Simulation summary

1. ZrNb3O8 (Pmm2): DFT-PBE (remark: doubtful: it includes the strain energy of another functional's geometry) formation energy -2.67 eV/atom
2. Zr2CaBaO6 (Fm-3m, #225): DFT-PBEsol formation energy -3.32 eV/atom
3. MoW2Si6 (C222, #21): PET-OMAD-S (machine-learned potential) formation energy -0.45 eV/atom
4. Co3Cd3Mg2O8 (Pm, #6): DFT-PBEsol (remark: not the ground state) formation energy -1.22 eV/atom
5. Zn3HgSe4 (R3m): PET-OMAD-S (machine-learned potential) formation energy -0.53 eV/atom
6. ordered Na0.8Li0.2F (R-3m, #166): DFT-PBEsol formation energy -2.73 eV/atom
7. B1 LaSe: DFT-PBE formation energy -1.97 eV/atom [measured: formation enthalpy -398.5 kJ/mol (298.15 K, derived from measured atomisation enthalpy, Knudsen effusion mass spectrometry)]
8. Bi3ScO6 (R3, #146): WC (remark: doubtful: it includes the strain energy of another functional's geometry) formation energy -1.78 eV/atom
9. Co6Ir (P-3m1): DFT (LDA) (remark: doubtful: it includes the strain energy of another functional's geometry) formation energy 0.08 eV/atom
10. Ge2Sb2S5 (Cm, #8): DFT-PBE formation energy -0.22 eV/atom
11. SiSn (F-43m): DFT (LDA) formation energy 0.14 eV/atom
12. NbTaSi2C4 (P3m1, #156), P3m1-type order, 30% pairs of dissimilar atoms: PET-OMat-S (machine-learned potential) formation energy 0.07 eV/atom